Computed values

DFT-r2SCAN gives As substituting for Ge (site 1 of 2) in Y8Ge5Sn [I-4] (1 in 10) an electronic density of states near the Fermi level (within about 0.4 eV) of 0.523 states/eV per atom.
TM gives a neutral Al vacancy in Ca3Mg2Al [Cmmm] (36-atom cell) an electronic density of states near the Fermi level (within about 0.4 eV) of 0.717 states/eV per atom.
optB86b-vdW predicts that intermetallic MgScPd6 [P4/mmm] has an electronic density of states near the Fermi level (within about 0.4 eV) of 0.846 states/eV per atom.
r2SCAN+SOC gives V_P (q = 0) (4-fold site) in Y2Cu2P3 (yttrium copper phosphide) [P-1] (28-atom supercell) an electronic density of states near the Fermi level (within about 0.4 eV) of 0.183 states/eV per atom.
DFT-PBEsol predicts that V_Sn (q = 0) in intermetallic LaAg4Sn [F-43m] (24-atom supercell) has an electronic density of states near the Fermi level (within about 0.4 eV) of 0.249 states/eV per atom.
DFT-PBEsol gives C_S in rock salt ScS [Fm-3m] (1/16 substitution) an electronic density of states near the Fermi level (within about 0.4 eV) of 0.506 states/eV per atom.
MS-PBEl gives OsO2Br2 [Fmmm] (remark: doubtful: the average over energy may be far from the value at the Fermi level itself, and can even change the other way) an electronic density of states near the Fermi level (within about 0.4 eV) of 0.669 states/eV per atom.
r2SCAN+rVV10 gives Ni_Sn in intermetallic IrSn [P-3m1] (1/18 substitution) an electronic density of states near the Fermi level (within about 0.4 eV) of 0.493 states/eV per atom.
DFT-HSE06 predicts that intermetallic Pt3Ni5 [C2/m] (remark: doubtful: the cells may be in different spin or electronic states, so their differences needn't come from the stated change) has an electronic density of states near the Fermi level (within about 0.4 eV) of 0.344 states/eV per atom, a spin polarisation near the Fermi level of -24.21 % and a maximum atom-resolved spin moment of 1.179 μB.
DFT-HSE06 predicts that Co_Pt in L12 TiPt3 (1/24 substitution) has an electronic density of states near the Fermi level (within about 0.4 eV) of 0.269 states/eV per atom.
DFT-r2SCAN predicts that Sb_Bi in Sr3BiO6 (strontium bismuth oxide) [R-3] (1/4 substitution) has an electronic density of states near the Fermi level (within about 0.4 eV) of 1.029 states/eV per atom.
BEEF-vdW gives Fe_Cu (q = 0) in Sr3Cu2Fe2As4 (strontium copper iron arsenide) [P-3m1] (33-atom supercell) an electronic density of states near the Fermi level (within about 0.4 eV) of 0.597 states/eV per atom, a spin polarisation near the Fermi level of -40.46 %, a total spin magnetic moment of the cell of 20.16 μB and a maximum atom-resolved spin moment of 2.731 μB.
r2SCAN+D3(BJ)-ATM+SOC predicts that Pt_Se (q = 0) (site 1 of 4) in SnPt3Se8 (tin platinum selenide) [P-3m1] (36-atom supercell) has an electronic density of states near the Fermi level (within about 0.4 eV) of 0.119 states/eV per atom.
DFT-r2SCAN gives intermetallic TiTaNb [P3m1] an electronic density of states near the Fermi level (within about 0.4 eV) of 1.356 states/eV per atom.
rMS-RPBEl predicts that Ga12Al6ON14As3 [P31m] has an electronic density of states near the Fermi level (within about 0.4 eV) of 0.141 states/eV per atom.
DFT-HSE06 gives B_i (q = 0) in intermetallic Mg4Au3Bi [R-3m] (32-atom supercell) an electronic density of states near the Fermi level (within about 0.4 eV) of 0.241 states/eV per atom.
DFT-PBEsol gives Au_Se (q = 0) (next to 2 Cr and 1 Se) in CrAuSe4 (chromium gold selenide) [P2/m] (24-atom supercell) an electronic density of states near the Fermi level (within about 0.4 eV) of 0.320 states/eV per atom, a spin polarisation near the Fermi level of 4.31 %, a total spin magnetic moment of the cell of 0.182 μB and a maximum atom-resolved spin moment of 2.726 μB.
DFT-PBEsol gives V_Al (q = 0) (site 4 of 5) in intermetallic Pt2Cu4Al9 [R3] (30-atom supercell) an electronic density of states near the Fermi level (within about 0.4 eV) of 0.211 states/eV per atom.
r2SCAN-L gives Y8GeAs4S3 [R-3m] an electronic density of states near the Fermi level (within about 0.4 eV) of 0.237 states/eV per atom.
DFT-PBEsol gives intermetallic BaCuSn [P63/mmc] an electronic density of states near the Fermi level (within about 0.4 eV) of 0.735 states/eV per atom.
rVV10 gives a neutral Se vacancy (site 1 of 3) in TiSn3S5Se3 [P1] (24-atom cell) an electronic density of states near the Fermi level (within about 0.4 eV) of 0.200 states/eV per atom.
GAM predicts that intermetallic Al3NiPt [P3m1] has an electronic density of states near the Fermi level (within about 0.4 eV) of 0.264 states/eV per atom and a ΔE_mix vs. P-3m1 Al3Ni2 and P-3m1 Al3Pt2 of 5.779 meV/atom.
DFT-HSE06 predicts that ordered WGe0.25Si1.75 [P4mm] has an electronic density of states near the Fermi level (within about 0.4 eV) of 0.076 states/eV per atom.
rMGGAC predicts that ZrPtAl [P-62m] (remark: doubtful: the cells may differ in a second way, such as a distortion that only some of them made, so their differences needn't come from the stated change) has an electronic density of states near the Fermi level (within about 0.4 eV) of 0.578 states/eV per atom.